We ran r2SCAN+rVV10 on defect chalcopyrite CdGa2S4 (space group #82) and found that its formation energy from the elements is -0.84 eV/atom.